Simulation summary

- NaAgF₄ in No. 140: r2SCAN meta-GGA elastic constant (C11) 66.1 GPa, elastic constant (C12) 30.4 GPa, elastic constant (C13) 27.0 GPa, elastic constant (C33) 78.3 GPa, elastic constant (C44) 21.8 GPa, elastic constant (C66) 29.1 GPa